Calculated properties

* MgAg3Zn2 (space group P4/mmm): r2SCAN states at the Fermi level per eV per atom of its element (Ag 4d) 0.031, states at the Fermi level per eV per atom of its element (Zn 3d) 0.004
* CaAgAs (space group P21/m): r2SCAN states at the Fermi level per eV per atom of its element (Ca 3d) 0.00, states at the Fermi level per eV per atom of its element (Ag 4d) 0.001, states at the Fermi level per eV per atom of its element (As 4s) 0.00, states at the Fermi level per eV per atom of its element (As 4p) 0.003
* Sc2CuGa2 (space group P4/mbm): r2SCAN states at the Fermi level per eV per atom of its element (Sc 3d) 0.97, states at the Fermi level per eV per atom of its element (Cu 3d) 0.13, states at the Fermi level per eV per atom of its element (Ga 4s) 0.026, states at the Fermi level per eV per atom of its element (Ga 4p) 0.27
* ZrIrPdIn (space group F-43m): r2SCAN states at the Fermi level per eV per atom of its element (Zr 4d) 0.62, states at the Fermi level per eV per atom of its element (Ir 5d) 0.60, states at the Fermi level per eV per atom of its element (Pd 4d) 0.35, states at the Fermi level per eV per atom of its element (In 5s) 0.044, states at the Fermi level per eV per atom of its element (In 5p) 0.44
* ScZn2Ge (space group P4/mmm): r2SCAN states at the Fermi level per eV per atom of its element (Sc 3d) 0.56, states at the Fermi level per eV per atom of its element (Zn 3d) 0.007, states at the Fermi level per eV per atom of its element (Ge 4s) 0.014, states at the Fermi level per eV per atom of its element (Ge 4p) 0.14
* Ba2InReO6 (space group Fm-3m): r2SCAN states at the Fermi level per eV per atom of its element (Ba 5d) 0.082, states at the Fermi level per eV per atom of its element (In 5s) 0.001, states at the Fermi level per eV per atom of its element (In 5p) 0.039, states at the Fermi level per eV per atom of its element (Re 5d) 2.49, states at the Fermi level per eV per atom of its element (O 2p) 0.27
* La2Rh3 (space group Fdd2): r2SCAN states at the Fermi level per eV per atom of its element (La 5d) 0.62, states at the Fermi level per eV per atom of its element (La 4f) 0.065, states at the Fermi level per eV per atom of its element (Rh 4d) 0.96
* ZnInGa2 (space group P21/m): r2SCAN states at the Fermi level per eV per atom of its element (Zn 3d) 0.011, states at the Fermi level per eV per atom of its element (In 5s) 0.12, states at the Fermi level per eV per atom of its element (In 5p) 0.28, states at the Fermi level per eV per atom of its element (Ga 4s) 0.094, states at the Fermi level per eV per atom of its element (Ga 4p) 0.27
* Sr4Ag2Zn (space group R-3m): r2SCAN states at the Fermi level per eV per atom of its element (Sr 4d) 0.92, states at the Fermi level per eV per atom of its element (Ag 4d) 0.032, states at the Fermi level per eV per atom of its element (Zn 3d) 0.006
* Au5Zn (space group Cmmm): r2SCAN states at the Fermi level per eV per atom of its element (Au 5d) 0.093, states at the Fermi level per eV per atom of its element (Zn 3d) 0.004
* La6SbAs3S2 (space group C2/m): r²SCAN+rVV10 states at the Fermi level per eV per atom of its element (La 5d) 0.48, states at the Fermi level per eV per atom of its element (La 4f) 0.075, states at the Fermi level per eV per atom of its element (Sb 5s) 0.002, states at the Fermi level per eV per atom of its element (Sb 5p) 0.10, states at the Fermi level per eV per atom of its element (As 4s) 0.001, states at the Fermi level per eV per atom of its element (As 4p) 0.069
* Mg3TiPt4 (space group Pmma): r2SCAN states at the Fermi level per eV per atom of its element (Ti 3d) 1.09, states at the Fermi level per eV per atom of its element (Pt 5d) 0.16
* La12ZnSi5 (space group Immm): r2SCAN states at the Fermi level per eV per atom of its element (La 5d) 1.05, states at the Fermi level per eV per atom of its element (La 4f) 0.097, states at the Fermi level per eV per atom of its element (Zn 3d) 0.022, states at the Fermi level per eV per atom of its element (Si 3p) 0.22
* YMg3Sn6 (space group P21/m): r2SCAN states at the Fermi level per eV per atom of its element (Y 4d) 0.55, states at the Fermi level per eV per atom of its element (Sn 5s) 0.060, states at the Fermi level per eV per atom of its element (Sn 5p) 0.36
* La2Au6Si3 (space group P-62m): r2SCAN states at the Fermi level per eV per atom of its element (La 5d) 0.59, states at the Fermi level per eV per atom of its element (La 4f) 0.092, states at the Fermi level per eV per atom of its element (Au 5d) 0.10, states at the Fermi level per eV per atom of its element (Si 3p) 0.46
* Ba2MgAu3Ga4 (space group P-4m2): r2SCAN states at the Fermi level per eV per atom of its element (Ba 5d) 0.69, states at the Fermi level per eV per atom of its element (Au 5d) 0.12, states at the Fermi level per eV per atom of its element (Ga 4s) 0.053, states at the Fermi level per eV per atom of its element (Ga 4p) 0.81